First-principles data

Ga2AlAs3 (11-20) (P3m1, trigonal), d_slab = 4.0 Å; GGA-PBEsol; ionisation energy 5.4 eV
SrH4O3 (Pmc2_1, orthorhombic), 2D slab, layer number N = 1; PBE+D3(BJ); ionisation energy 5.8 eV